Within HISS, the (111) surface of Co8N (space group #225) (slab thickness = 12.3 Å) (remark: doubtful: the run may have ended in a false, metastable or unconverged electronic or spin state) is found to have a largest spin moment on one atom of 2.204 μB.

Within HSEsol, Pb substituting for K in RbKZnGe (space group Amm2) (1 in 8) is found to have a largest spin moment on one atom of 0.096 μB.

The (001) surface of LaCrS3 (space group #62) (slab thickness = 19.4 Å) was studied in DFT-PBEsol, where its largest spin moment on one atom equals 2.761 μB.

Within HSE06+D3(BJ), VPt3Se5Te3 (space group #156) is found to have a largest spin moment on one atom of 2.114 μB.

Within DFT-r2SCAN, a neutral K vacancy in K2UO4 (space group I4/mmm) (35-atom cell) is found to have a largest spin moment on one atom of 0.054 μB.

Within DFT-HSE06, the (010) surface of In2VO5 (space group #63) (slab thickness = 10.7 Å) is found to have a largest spin moment on one atom of 1.305 μB.

Within DFT-PBEsol, a (010)-oriented slab of Nb3Pd (approx. thickness: 9 Å, orientation: {110} (parent cubic basis), substitution: V for outermost Nb) (remark: doubtful) is found to have a largest spin moment on one atom of 0.705 μB.

Within DFT-r2SCAN, NpCl3 (space group #176) is found to have a largest spin moment on one atom of 3.952 μB.

Within DFT-HSE06, Pr2SOTe (space group #22) is found to have a largest spin moment on one atom of 1.904 μB.

Within HISS, the (110) surface of NiAsO4 (space group I41md) (13.2 Å film) is found to have a largest spin moment on one atom of 1.132 μB.

The (10-10) surface of KFeMo2O8 (space group #164) (slab thickness = 9.8 Å) was studied in HSE12, where its largest spin moment on one atom equals 3.199 μB.

The (100) surface of VBiO3 (space group Pnma) (8.4 Å film) was studied in r2SCAN+rVV10, where its largest spin moment on one atom equals 1.690 μB.